Computed values

compound & symmetry & system & functional & remark & surface energy [J/m2] \\
\hline
In3SbSe3 & Pnma & (301) surface & r2SCAN+rVV10 & perhaps lowered by a distortion & 0.55 \\
Sr$_4$Cu$_3$Sb$_4$S$_{12}$(101) surface & P1 & - & r2SCAN+rVV10 & - & 0.57 \\
HfSiAs(011) surface & Pnma & - & DFT-r2SCAN & - & 1.25 \\
NaHf3N4 & P63/mmc & (0001) surface & DFT-r2SCAN & - & 1.10 \\
Ba$_2$BiAlO$_6$(211) surface & Fm-3m & - & r2SCAN+rVV10 & - & 1.24 \\
half-Heusler FeTiTe(331) surface & - & spin-unpolarized & DFT-r2SCAN & may be polar & 1.77 \\
NaIrS2 & P-3m1 & (10-11) surface & DFT-r2SCAN & - & 0.89 \\
HgAlSiO4(OH) & Pnma & (110) surface & DFT-r2SCAN & - & 0.83 \\